Simulation summary

According to LDA, rutile TiO2 with 2 Al for Ti and 1 O vacancy in 16 formula units (lowest arrangement found, (100) film clamped to the lattice of RuO2, space group P1, the ideal rutile cell's axes, single domain at 0 K and fixed strain) (remark: the same calculation in r2SCAN+rVV10 missed its lab check; the rutile cell can't hold a distortion that may lower it; the cell is polar, so this may be a frozen ferroelectric's response; undoped rutile TiO2 comes out much too soft) has a smallest eigenvalue of the static dielectric tensor of 55.6, an intermediate principal static dielectric constant of 84.6 and a largest principal static dielectric constant of 92.2. According to ωB97M-V//ωB97X-D3(BJ), H⁻ loss from gaseous SiH₂(py) upon electron attachment to leave SiH(py) (py: pyridine) (remark: not checked against measurements) has a thermodynamic threshold energy at 0 K of 2.28 eV. According to r2SCAN on HSE06 geometries, H in an interstitial position (Hᵢ) in diamond cubic elemental silicon [Fd3̄m, #227] (charge 0, spin 1/2, about D3d symmetry, nucleus: Si with 4 Si at 2.35 to 2.36 Å, 5.69 Å from the atom with the most spin, mean of 6 alike) (remark: this charge is never the stable one; probably depends on the cell's size; the isotropic part lacks core polarization) has an A_iso(²⁹Si) of -25.7 MHz and an axial spin-dipolar term b of the ²⁹Si A-tensor (A∥ = a_iso + 2b) of -0.91 MHz. According to ωB97M-V/SMD//B3LYP-D4, the aqueous oxidation of the Si-Ge bond of Si(GeH3)2(OH)-GeH3 (a cluster model of SiGe) by H2O2 (3 further explicit waters, etchant at 1 mol/L, multistep oxidation) (remark: this method missed its lab check) has a relative Gibbs energy of the pre-reactive complex (25 °C, separated reactants as zero) of 20.8 kJ mol⁻¹, a G(first intermediate, adduct) − G(separated reactants) at 25 °C of 80.2 kJ mol⁻¹, a ΔG of TS2 vs. separated reactants (H transfer, 25 °C) of 84.0 kJ mol⁻¹, a Gibbs energy ΔG of the 2nd intermediate (addition complex) relative to the infinitely separated reactants at 25 °C of 70.3 kJ mol⁻¹, a Gibbs energy of the third transition state relative to the separated reactants (Ge-O forms, Si-Ge breaks, O-O breaks and 3 H transfers, 25 °C) of 91.2 kJ/mol and a Gibbs energy ΔG of the post-reactive complex relative to the reactants at infinite separation (25 °C) of -428.9 kJ mol⁻¹. At the HSE06 level, an As dangling bond (backed by one Al, one Ga and one In) with O in place of the As near the interface of Al2O3 on As-terminated In0.5Ga0.5As(001) (1.1 Å below the upper Al₂O₃/As-terminated In₀.₅Ga₀.₅As(001) interface (interface 1), in the In₀.₅Ga₀.₅As) (remark: one site in one model; not checked against measurements) shows a passivation reaction energy (negative if exothermic) exchanging atoms with O2 molecules and grey As (Fermi level at mid-gap of In0.5Ga0.5As) of -2.77 eV. According to LAK on r2SCAN geometries, an O atom (bonded to 1 In and 2 Zn at 1.89 to 2.09 Å) in a-InGaZnO₄ cooled at a rate of 3 × 10¹² K/s (melt-quench model no. 1, without defects) (remark: such values missed their lab check; a learned potential made the glass) has an electric quadrupole coupling constant C_Q of the O-17 nucleus of 3.15 MHz. According to r2SCAN on r2SCAN+rVV10 geometries, a Br atom (bonded to H) of gaseous hydrogen bromide (HBr) (one molecule in free space) has an initial-state Bader charge of Br (no core hole) of -0.15 e and a Bader charge on core-ionised Br, counting the hole's positive charge of 0.48 e. According to r2SCAN+rVV10//rev-vdW-DF2, the reaction Mo((CH3)3CN)2(NH)* → Mo((CH3)3CN)(NH)* + (CH3)3CN* on Mo/N-terminated β-Mo2N(001) (remark: this method puts whole depositions too far uphill; the program warned about an electronic state) has a ΔE_rxn (species adsorbed separately) of 0.09 eV.